Simulation summary

PBEsol+D3 predicts that arsenic sulfoiodide (AsSI) (P21/m) has a ΔEf of -0.5 eV atom⁻¹.
DFT-LDA gives ZnAsTe (Pmn21) (remark: doubtful: it includes the strain energy of another functional's geometry) a ΔEf of 0.0 eV atom⁻¹.
PET-MAD-S 1.6 (machine-learned potential) gives Ga3InAs3Sb (P3m1) a ΔEf of -0.3 eV atom⁻¹.
r2SCAN meta-GGA predicts that the Nb-Al-Sn compound Nb6AlSn (Pm-3) has a ΔEf of -0.2 eV atom⁻¹.
DFT (PBEsol) predicts that ordered BeTe0.5Se0.5 (Cmmm) has a ΔEf of -0.5 eV atom⁻¹.
PET-OMat-S (machine-learned potential) gives ordered Cs0.75Rb0.25Cl (Cmmm) a ΔEf of -2.1 eV atom⁻¹.
SevenNet-0 (machine-learned potential) predicts that the V-Pd-Pt compound V2Pd5Pt (I4/mmm) has a ΔEf of -0.3 eV atom⁻¹.
HSE06 hybrid DFT gives the barium zinc cadmium germanide Ba2ZnCd3Ge4 (C222) a ΔEf of -0.4 eV atom⁻¹.
r2SCAN+rVV10 predicts that boron monoselenide (BSe) (Fmm2) has a ΔEf of -0.2 eV atom⁻¹.
r2SCAN meta-GGA gives ordered CGe0.5Si2.5 (P3m1) a ΔEf of 0.3 eV atom⁻¹.
RPA@r2SCAN gives PtAg (P-6m2) a ΔEf of -0.1 eV atom⁻¹.
r2SCAN meta-GGA predicts that Cd5STeSe3 (P1) has a ΔEf of -0.7 eV atom⁻¹.
r2SCAN+rVV10 gives Ti2Hf3SSe9 (P3m1) a ΔEf of -1.5 eV atom⁻¹.
SCAN+rVV10 predicts that the Ag-Cu-Sn compound AgCuSn2 (P4/mmm) has a ΔEf of 0.2 eV atom⁻¹.
DFT-LDA gives ZnSrBaAsSb (Pm) a ΔEf of -0.9 eV atom⁻¹.
SevenNet-l3i5 (machine-learned potential) gives the cesium rubidium tin oxide CsRbSn2O3 (R-3m) a ΔEf of -1.4 eV atom⁻¹.